First-principles data

Calculations on NaAgTa$_2$O$_6$ (R3) with MACE-MPA-0 (machine-learned potential) yield an elastic constant C44 of 56.95 GPa, a Poisson's ratio (Hill average) of 0.279, a longitudinal speed of sound in a polycrystal of 5.387 km/s, a transverse speed of sound in a polycrystal of 2.980 km/s and an elastic Debye temperature of 427.3 K.
Calculations on ordered Ga$_{0.5}$Al$_{0.5}$Ru (Fm-3m) with DFT-PBEsol yield an elastic constant C44 of 134.9 GPa, a Poisson's ratio (Hill average) of 0.288, a longitudinal speed of sound in a polycrystal of 6.314 km/s, a transverse speed of sound in a polycrystal of 3.444 km/s and an elastic Debye temperature of 483.1 K.